Compound, Space group, Case, Theory, Remark, Result
4H-silicon carbide, -, "Sc_Si-O_i associate, 4H, q = 0, Cs symmetry", r²SCAN, -, bond length O-C (at the defect) 1.365 Å; net spin moment 1 μB
O vacancy in the vicinity of the a-SiO2/a-La2O3 interface, -, "1.5 Å into the amorphous La2O3 from interface 2, total charge +1, reaction: H in the O vacancy → the vacancy + H on a nearby anion", r2SCAN + harmonic transition-state theory, one path at one site in one model; may include a change elsewhere in the stack; a lower spin state wasn't relaxed; only H's modes are counted; no tunnelling; not checked against measurements, "kinetic isotope effect on the forward rate, hydrogen over deuterium (at 125 °C) 1.2; kinetic isotope effect on the forward rate, hydrogen over deuterium (at 400 °C) 1.3; kinetic isotope effect on the reverse rate, hydrogen over deuterium (at 125 °C) 4.5; kinetic isotope effect on the reverse rate, hydrogen over deuterium (at 400 °C) 2.5"
amorphous 1:3:6 indium-gallium-zinc oxide, -, "Zn atom (bonded to 4 O; 3.39 Å from the defect) (the lower in shift of 2 such) at an O vacancy holding one H (charge -1; as H on metal; the missing O was bonded to 1 Ga and 2 Zn; nearest metals Ga at 1.8 Å, Zn at 1.9 Å, Zn at 2.5 Å, Ga at 2.9 Å and Zn at 3.4 Å)", r²SCAN, "not checked against measurements; a learned potential made the glass; it may ionize in a larger cell; metals trap two of the electrons, and in HSE06 such forms are almost never as stable as charge +1; without the cell's charged background, about 0.2 eV higher per unit of positive charge; with the core hole its sign may differ", initial-state Zn 1s binding-energy shift (relative to its element's mean in the defect-free film) -0.06 eV; initial-state Zn 1s binding-energy shift (relative to the same atom without the defect) 0.19 eV
zinc-blende GaP, F-43m, "Si on Ga's site next to Te on P's site, in its lowest form at each charge", HSE, the pair may not be bound; not checked against measurements, "relaxation volume (charge +2, Fermi level at the valence band top) 14.7 Å³; relaxation volume (charge +2, Fermi level at the conduction band bottom) 8.2 Å³; slope of the formation energy with tensile biaxial strain in the (001) plane (charge +2, Fermi level at the valence band top) -92 meV/%; slope of the formation energy with tensile strain under uniaxial stress along [110] (charge +2, Fermi level at the valence band top, minimum over orientations) -49 meV/%; slope of the formation energy with tensile strain under uniaxial stress along [110] (charge +2, Fermi level at the valence band top, maximum over orientations) -41 meV/%"
α-aluminum oxide, R-3c, "La_Al-La_Al associate, ground-state structure at each charge state q", DD-r2SCAN, the supercell may bias an open shell's anisotropy; not checked against measurements, "lowest principal value of the elastic dipole (positive if it expands the crystal) (charge +1, Fermi level at the valence band top) 47.1 eV; middle principal value of the elastic dipole (positive if it expands the crystal) (charge +1, Fermi level at the valence band top) 64.1 eV; highest principal value of the elastic dipole (positive if it expands the crystal) (charge +1, Fermi level at the valence band top) 73.4 eV"
Q³ α-cristobalite SiO2(101) surface (4.9 SiOH nm⁻²), -, "band of the bend of OH bonded to Hf and Si (one mode per cell) at the reacting site before the step O-HfI3* + NH3 → O-HfI2(NH2)* + HI (earlier: HfI4 binds at O-H and loses I as HI), 1.6 nm² per periodic cell", rev-vdW-DF2, not checked against measurements, "infrared intensity (per cell, field normal to the surface) 82 km/mol"
reaction Hf(CH3O)(MeCp)2(CH3)(NH)* → Hf(CH3O)(MeCp)2(CH3)* + NH* on Hf/N-terminated HfN(100), -, -, harmonic transition-state theory on RPBE//rev-vdW-DF2, -, "log10 of the forward rate constant in s⁻¹ (200 °C) -11.7; log10 of the forward rate constant in s⁻¹ (300 °C) -7.5; log10 of the forward rate constant in s⁻¹ (400 °C) -4.5; log10 of the backward rate constant in s⁻¹ (300 °C, per site at unit coverages) -2.8"
bare (111)-oriented platinum surface, -, "ordered monolayer of C6H6O (R-OH → RO* + ½ H2, R = phenyl), 3.75 molecules/nm², 1 per cell", rev-vdW-DF2, -, mean number of bonds to the surface 2 per molecule; bond length from the molecule's O to the surface's Pt 2.10 Å; bond length from the molecule's C to the surface's Pt 2.19 Å
melt-quenched amorphous InGaZnO4 (quench rate 3 K/ps), -, "O atom (bonded to 1 In, 1 Ga and 2 Zn; 3.13 Å from the defect) at an O vacancy (charge 0; the missing O was bonded to 2 In and 1 Ga; nearest metals In at 1.4 Å, In at 2.3 Å, Ga at 2.4 Å, In at 3.1 Å and Zn at 3.2 Å)", r²SCAN, such values missed their lab check; a learned potential made the glass, quadrupole coupling C_Q of ¹⁷O 4.72 MHz; field-gradient asymmetry η 0.54
AlF(N(CH3)2)2 adsorbed on the Al-terminated (110) surface of D0₂₃ ZrAl3, -, -, detailed balance with unit sticking on optB88-vdW//rev-vdW-DF2, the same calculation in rev-vdW-DF2 missed its lab check on binding energies, log10 of the desorption rate constant in s⁻¹ (200 °C) -12.5; log10 of the desorption rate constant in s⁻¹ (300 °C) -6.9; log10 of the desorption rate constant in s⁻¹ (400 °C) -3.0
hexagonal lanthana, -, "Ge_La-Hf_La associate, charge +2, atom: Ge with 4 O at 1.76 to 1.81 Å, part of the defect", r²SCAN, -, Bader charge of Ge (ground state) 2.38 e
Si(100)-(2×1) with H-saturated dimers (1 H on each dimer Si), -, "one impact of a neutral 25 eV He atom, incidence normal to the surface, impact site 0.1 Å from the uppermost Si atom, passing 0.58 Å from H sitting 1.4 Å above the top and 0.10 Å from Si sitting at the top, target at 0 K", RPBE on r2SCAN geometries, "not checked against measurements; a longer run might end differently; one trajectory, not a mean", "lasting energy change (of the relaxed slab and whatever left it, at rest, over the untouched slab and the free projectile) 3.42 eV"
surface-fluorinated (-111)-oriented monoclinic HfO2 (fluorine areal density 18.3 nm⁻²), -, "surface Hf atom (bonded to 3 O and 4 F, and to F of the adsorbate; 2.1 Å below the adsorbate-free surface's top heavy atom) beside intact adsorbed BF3, adsorbate coverage of 0.76 per nm²", r2SCAN+rVV10, "the surface is metastable, as it has a lower form; a bond of the surface opens", shortest bond length Hf-O 1.97 Å; longest bond length Hf-O 2.28 Å; shortest bond length Hf-F 2.03 Å; longest bond length Hf-F 2.39 Å; bond length Hf-F (to the adsorbate) 2.20 Å
reaction MoHCp(CO)3* → MoHCp(CO)2* + CO* on Mo(110) precovered with 9.1 NH per nm², -, slab cell with a surface area of 1.75 nm², RPBE//rev-vdW-DF2, an adsorbed state may be short-lived; it may split as it lands; the layer has a lower arrangement that the search missed, activation barrier from the adsorbed reactant 0.16 eV
"cation–anion codoped Pca2₁ Hf0.5Zr0.5O2 (La on 3.12% of cation sites, H on 1.56% of anion sites)", -, "at zero stress, single quasirandom Zr16Hf15LaO63H supercell without domain walls, tensor axes: 1 long axis, 3 along P (P = 0 in fluorite)", HSE, not checked against measurements, elastic constant C44 93 GPa; elastic constant C55 83 GPa; elastic constant C66 122 GPa
atomic H on Si-terminated Mo3Si(110) with 8.9 Si per nm² preadsorbed, -, slab cell with a surface area of 1.35 nm², RPBE//rev-vdW-DF2, the same calculation in rev-vdW-DF2 missed its lab check on clean surfaces, formation energy (against H2(g)) -0.34 eV; change in adsorption energy from the clean surface (positive if weaker) -0.40 eV
oxidation of the Si–H bond in the silicon cluster model Si(SiH3)3–H by aqueous H2O2, -, "+1 explicit H2O, [etchant] = 1 M, multi-step oxidation mechanism", ωB97M-V/SMD//B3LYP-D4, this method missed its lab check, "electronic energy of the reactant complex relative to the separated reactants -18.7 kJ/mol; electronic energy of the first transition state relative to the separated reactants (Si-O forms) 92.4 kJ/mol; electronic energy of the intermediate relative to the separated reactants (adduct) 89.0 kJ/mol; electronic energy of the second transition state relative to the separated reactants (H-O forms, Si-H breaks and O-O breaks) 111.5 kJ/mol; electronic energy of the product complex relative to the separated reactants -431.9 kJ/mol"
gaseous PbF3, -, name: lead trifluoride, binary-encounter-Bethe (BEB) theory on Hartree-Fock orbitals with an ωB97M-V threshold, "this method missed its lab check; too low, as an outer core shell is left out", peak total electron-impact ionization cross section 5.83 Å²
hydrolysis of the Si–O bond in the SiO2 cluster model Si(OSiH3)(OH)2-OSiH3 by H2O in aqueous solution, -, "associative route in pure H₂O, 2 explicit waters in addition to the reactants", LC-ωPBE-D3(BJ)/SMD//B3LYP-D4, this method missed its lab check, "Gibbs energy barrier at 25 °C (largest rise from the reactants or any minimum reached first) 91.1 kJ/mol; log10 of the Eyring rate per bond in s⁻¹ (25 °C, in pure water) -3.2"
"hydroxylated bixbyite In2O3(111), with 3.4 bridging OH per nm²", -, "In atom (in CH4InO; bonded to O and C, and to 2 O of the surface) of the adsorbed product of the step O-InMe2* + H2O → O-InMe(OH)* + CH4 (earlier: InMe3 binds at O-H and loses Me as CH4), coverage 0.56 per nm²", HSE06 ΔSCF on r2SCAN+rVV10 geometries, "its lab check passed, but had no case like this; its calibration, in a metal, may not carry over; the product may have lower forms", "core-level In 3d5/2 binding energy (from the vacuum level of the adsorbate-free surface, calibrated to one measured line) 449.28 eV"
"gaseous 1,4-C6H4F2", -, "name: 1,4-difluorobenzene", binary-encounter-Bethe (BEB) theory on G0W0 levels//ωB97X-D3(BJ), not checked against measurements, total electron-impact ionization cross section at 70 eV 14.3 Å²; total electron-impact ionization cross section at 100 eV 14.4 Å²; total electron-impact ionization cross section at 200 eV 12.0 Å²; total electron-impact ionization cross section at 500 eV 7.36 Å²; total electron-impact ionization cross section at 1000 eV 4.55 Å²
amorphous gallium zinc oxide with an atomic Ga:Zn ratio of 1:2, -, "Zn atom (bonded to 5 O; 3.54 Å from the defect) at interstitial H (charge -1; as H on metal; nearest metals Zn at 1.6 Å, Zn at 1.7 Å, Zn at 2.3 Å, Zn at 2.5 Å and Ga at 2.9 Å)", HSE06 on r2SCAN geometries, such values missed their lab check; a learned potential made the glass; usually not the lowest form at this charge, quadrupole coupling C_Q of ⁶⁷Zn -22.1 MHz
amorphous 3:2:1 indium-gallium-zinc oxide, -, "O atom (bonded to 2 In and 1 Ga; to 2 In and 2 Ga without the defect; 3.10 Å from the defect) at an O vacancy holding one H (charge -1; as H on metal; the missing O was bonded to 2 In, 1 Ga and 1 Zn; nearest metals Ga at 1.6 Å, In at 2.1 Å, In at 2.2 Å, Zn at 2.9 Å and Zn at 3.0 Å)", r²SCAN, "such values missed their lab check; a learned potential made the glass; it may ionize in a larger cell; metals trap two of the electrons, and in HSE06 such forms are almost never as stable as charge +1", quadrupole coupling C_Q of ¹⁷O 5.54 MHz; field-gradient asymmetry η 0.36
C, Fd-3m, "interstitial Fe, charge +2, no free-carrier scattering, 1e20 defects/cm³", HSE06 (partly with r2SCAN force constants) + T-matrix and Boltzmann transport, "the same calculation in r2SCAN missed its lab check on dopants that give free carriers; from a small supercell, whose images affect the defect strongly", lattice thermal conductivity at 200 K 441 W/(m K); lattice thermal conductivity at 400 K 318 W/(m K); lattice thermal conductivity at 600 K 314 W/(m K)
amorphous In-Ga-Zn oxide (In:Ga:Zn = 1:1:4), -, "Zn atom (bonded to 4 O; 2.48 Å from the defect) (the higher in coupling of 2 such) at interstitial H (charge -1; as a hydroxyl; nearest metals Zn at 2.5 Å, Zn at 2.5 Å, Zn at 2.5 Å, Zn at 2.8 Å and Ga at 3.2 Å)", HSE06 on r2SCAN geometries, "such values missed their lab check; a learned potential made the glass; it may ionize in a larger cell; metals trap two of the electrons, and in HSE06 such forms are almost never as stable as charge +1", quadrupole coupling C_Q of ⁶⁷Zn 20.2 MHz
oxidation of the Si–Ge linkage in the SiGe model compound Si(OH)F2–GeH3 with AcOOH in H2O, -, "1 M etchant, +3 explicit H2O, multi-step oxidation", LC-ωPBE-D3(BJ)/SMD//B3LYP-D4, this method missed its lab check, "Gibbs energy of the reactant complex relative to the separated reactants (25 °C) 19.7 kJ/mol; Gibbs energy of the first transition state relative to the separated reactants (Si-O forms and H transfer, 25 °C) 49.9 kJ/mol; Gibbs energy of the intermediate relative to the separated reactants (adduct, 25 °C) 34.4 kJ/mol; Gibbs energy of the second transition state relative to the separated reactants (Ge-O forms, Si-Ge breaks and O-O breaks, 25 °C) 81.9 kJ/mol; Gibbs energy of the product complex relative to the separated reactants (25 °C) -455.5 kJ/mol"
bare MgO(100), -, "ordered monolayer of the sulfonic acid C10H5F17O3S (R-SO3H → RSO3* + H*, R = 1H,1H,2H,2H-perfluorodecyl, H* on a surface anion)", optB88-vdW on rev-vdW-DF2 geometries, this kind of calculation missed its lab check, "packing density with the lowest energy per molecule (out of 2.84, 3.25 and 3.79) 3.79 molecules/nm²"
amorphous In-Ga-Zn oxide (In:Ga:Zn = 1:4:1), -, "O atom (bonded to 2 Ga and 1 Zn; 3.91 Å from the defect) at interstitial H (charge +1; as a hydroxyl; nearest metals Ga at 2.3 Å, Ga at 2.4 Å, Ga at 2.7 Å, Ga at 3.0 Å and Ga at 3.0 Å)", LAK on r2SCAN geometries, such values missed their lab check; a learned potential made the glass, quadrupole coupling C_Q of ¹⁷O 4.07 MHz
"Ge(100)-(2×1), with one Br on each dimer atom", -, "etch step (*Ge)2(*GeBr)GeBr + HF(g) → (*Ge)2(*GeBr)GeF + HBr(g) (HF replacing Br), 1.28 nm² cell", transition-state theory on r2SCAN+rVV10, this method missed its lab check on barriers, "log10 of the rate of crossing the barrier in s⁻¹ (from the gas at 1 Torr, per free site, 25 °C) -10.4; log10 of the rate of crossing the barrier in s⁻¹ (from the gas at 1 Torr, per free site, 250 °C) -4.7; log10 of the rate of crossing the barrier in s⁻¹ (from the gas at 1 Torr, per free site, 600 °C) -1.5; log10 of the rate constant of crossing the barrier in s⁻¹ (from the adsorbed state, 25 °C) -5.4; log10 of the rate constant of crossing the barrier in s⁻¹ (from the adsorbed state, 250 °C) 2.4; log10 of the rate constant of crossing the barrier in s⁻¹ (from the adsorbed state, 600 °C) 6.5"
amorphous In-Ga-Zn oxide (In:Ga:Zn = 2:3:1), -, "O atom (of a hydroxyl; neighbours Ga at 1.89 Å (which has 5 O), In at 2.10 Å (6 O), Zn at 2.27 Å (5 O); H at 0.990 Å; 0.99 Å from the defect) at interstitial H (charge +1; as a hydroxyl; nearest metals Ga at 2.4 Å, Ga at 2.5 Å, Ga at 2.6 Å, In at 2.8 Å and Zn at 2.8 Å)", LAK ΔSCF on r2SCAN geometries, "a learned potential made the glass; without the cell's charged background, about 0.2 eV higher per unit of positive charge", core-level O 1s binding-energy shift (relative to its element's mean in the defect-free film) 1.30 eV
S_O substitutional defect near the interface of amorphous HfO2 on 1L MoS2, -, "at a depth of 1.2 Å in amorphous HfO2 from interface 1, 3-fold coordinated by Hf", HSE06+D3(BJ), one site in one model, "net spin moment (charge state +5) 1 μB; length of the S atom's shortest bond, to O (charge state +5) 1.511 Å; intrinsic atomic orbital (IAO) charge of the S atom (charge state +5) 1.24 e; largest Hirshfeld spin of one atom, on S (charge state +5) 0.45 μB"
amorphous indium gallium oxide with an atomic In:Ga ratio of 3:1, -, "O atom (bonded to 3 In; 3.26 Å from the defect) at interstitial H (charge -1; as a hydroxyl; nearest metals Ga at 2.4 Å, In at 2.6 Å, In at 2.7 Å, In at 2.8 Å and In at 2.9 Å)", r²SCAN, "not checked against measurements; a learned potential made the glass; metals trap two of the electrons, and in HSE06 such forms are almost never as stable as charge +1; includes a lasting rearrangement of the glass; without the cell's charged background, about 0.2 eV higher per unit of positive charge; with the core hole its sign may differ", initial-state O 1s binding-energy shift (relative to its element's mean in the defect-free film) -0.55 eV; initial-state O 1s binding-energy shift (relative to the same atom without the defect) 0.13 eV